Computed values

With DFT-r2SCAN, we obtain for oxygen vacancy in low-density amorphous InGaZnO4 (5.24 g/cm³) (168-atom cell, configuration 1) (remark: a learned potential made the glass; not checked against measurements) an all-O-site mean energy relative to the global minimum found, q = +2, each site only locally optimized of 1.64 eV and a σE over all O sites (q = +2, each only locally relaxed) of 0.70 eV. Calculations on oxygen vacancy in amorphous indium–zinc oxide (In:Zn atomic ratio 1:3) (153-atom cell, configuration 4) with DFT-r2SCAN (remark: a learned potential made the glass; not checked against measurements) yield an all-O-site mean energy relative to the global minimum found, q = +2, each site only locally optimized of 1.34 eV and a σE over all O sites (q = +2, each only locally relaxed) of 0.59 eV. Calculations on oxygen vacancy (V_O) in amorphous indium gallium zinc oxide with In:Ga:Zn = 3:1:2 (168-atom cell, configuration 4) with DFT-r2SCAN (remark: a learned potential made the glass; not checked against measurements) yield an all-O-site mean energy relative to the global minimum found, q = +2, each site only locally optimized of 1.55 eV and a σE over all O sites (q = +2, each only locally relaxed) of 0.51 eV.